Compound  Symmetry  Functional  Average electron effective mass [m_0]
Fr2CrF5  P4/mmm  r²SCAN+U  1.70
C8H8Br2  P21/c  r²SCAN+rVV10  1.30
ordered AgInSe1.5S0.5  C2  r²SCAN+rVV10  0.11
Na4PtIn3O8  C2/m  r²SCAN  1.20
MgGa2H2F6  P-3m1  r²SCAN+rVV10  0.71
NbS2BrCl  P-1  r²SCAN+rVV10  1.60
NaPuSn2Te4  P2/m  r²SCAN+rVV10  10.00
GaSbF6  C2/m  r²SCAN  0.72
NpOCl4  I4/m  r²SCAN+rVV10  3.70
BaSn2O2(OH)2  P21/m  r²SCAN+rVV10  0.81
Sr2NF (strontium nitride fluoride)  R-3m  r²SCAN  0.39
Tl4Pm3ErS8  R-3m  r²SCAN+rVV10  0.99
Cs2KCrH6  Fm-3m  r²SCAN  2.10
K2NaAlAs2  Ibam  r²SCAN+rVV10  0.19
U2H2I3Br  P3m1  r²SCAN+rVV10  1.20
Mg3Ga2Cr12Se24  I-4m2  r²SCAN  0.36